Calculated properties

With MACE-MPA-0 (machine-learned potential), we obtain for orthorhombic intermetallic Mg₃InSc₄Ni₂ [#38] a bulk modulus K of 57 GPa.

With DFT-PBEsol, we obtain for orthorhombic nickel antimonide Ni₅Sb [#65] a bulk modulus K of 205 GPa.

With MACE-MPA-0+D3(BJ) (machine-learned potential), we obtain for monoclinic ordered YOI₀.₅Br₀.₅ [#12] a bulk modulus K of 32 GPa.

With PET-OMAD-S (machine-learned potential), we obtain for hexagonal Ti₂NbC₂Si [#186] a bulk modulus K of 192 GPa.

With DFT-PBEsol, we obtain for tetragonal intermetallic LiSrBi [#129] a bulk modulus K of 32 GPa.

Calculations on trigonal magnesium zinc telluride Mg₅ZnTe₆ [#157] with DFT-PBEsol yield a bulk modulus K of 38 GPa.

With DFT-PBEsol, we obtain for Ca2Pd4SiGeSb2 [Amm2] a bulk modulus K of 93 GPa.

Calculations on monoclinic ordered LiAlTe₁.₅Se₀.₅ [#5] with PET-OMAD-S (machine-learned potential) yield a bulk modulus K of 31 GPa.

Calculations on monoclinic intermetallic Au₂Ag₂In [#12] with DFT-PBEsol yield a bulk modulus K of 126 GPa.

With DFT-PBEsol, we obtain for trigonal LiYSeTe [#156] a bulk modulus K of 37 GPa.

With PET-OMAD-S (machine-learned potential), we obtain for rhombohedral Rb₂K₂BeAsP [#160] a bulk modulus K of 17 GPa.

With SevenNet-0 (machine-learned potential), we obtain for tetragonal ordered Zr₀.₅Ti₀.₂₅Hf₀.₂₅N [#139] a bulk modulus K of 275 GPa.

With PET-OMat-S (machine-learned potential), we obtain for tetragonal intermetallic WMn₂Pt [#123] a bulk modulus K of 92 GPa.

Calculations on monoclinic FrTl₂NbSe₃S [#8] with DFT-PBEsol yield a bulk modulus K of 19 GPa.

With MACE-MPA-0 (machine-learned potential), we obtain for Sc4HfZrCo6 [I4/mmm] a bulk modulus K of 122 GPa.

With PET-OMAD-S (machine-learned potential), we obtain for rhombohedral In₇P₂AsSb₄ [#160] a bulk modulus K of 47 GPa.

Calculations on monoclinic scandium aluminum nitride Sc₂AlN₃ [#10] with DFT-PBEsol yield a bulk modulus K of 221 GPa.

With PET-OMat-S+D3(BJ) (machine-learned potential), we obtain for Si2Te3S [Cm] a bulk modulus K of 14 GPa.

Calculations on rhombohedral Pb₃ZnS₃Te [#160] with DFT-PBEsol yield a bulk modulus K of 37 GPa.

With DFT-r2SCAN, we obtain for orthorhombic titanium silicide TiSi [#63] a bulk modulus K of 154 GPa.

Calculations on Hf5ZrGa3N3 [Cm] with DFT-PBEsol yield a bulk modulus K of 165 GPa.

With DFT-PBEsol, we obtain for hexagonal InGeSb [#186] a bulk modulus K of 43 GPa.

Calculations on tetragonal BaRh₂AsP [#107] with DFT-PBEsol yield a bulk modulus K of 90 GPa.

With HSE12, we obtain for trigonal Ta₆CN₂ [#149] a bulk modulus K of 310 GPa.

With DFT-PBEsol, we obtain for TaNbCSn [P-3m1] a bulk modulus K of 184 GPa.

With MACE-MPA-0 (machine-learned potential), we obtain for cubic intermetallic TaCo₂In [#225] a bulk modulus K of 193 GPa.

With DFT-HSE06, we obtain for SrMgAg2Zn2 [P-3m1] a bulk modulus K of 47 GPa.

Calculations on LiYSe2 [P-3m1] with DFT-PBEsol yield a bulk modulus K of 43 GPa.

With DFT-PBEsol, we obtain for Li2CaSe2 [P-3m1] a bulk modulus K of 43 GPa.

Calculations on tetragonal magnesium aluminum selenide MgAl₂Se₄ [#121] with PET-MAD-S 1.6 (machine-learned potential) yield a bulk modulus K of 41 GPa.

Calculations on rhombohedral LuHBr [#166] with rVV10 yield a bulk modulus K of 38 GPa.

Calculations on Zn2Sc6O [Fm-3m] with HSEsol yield a bulk modulus K of 84 GPa.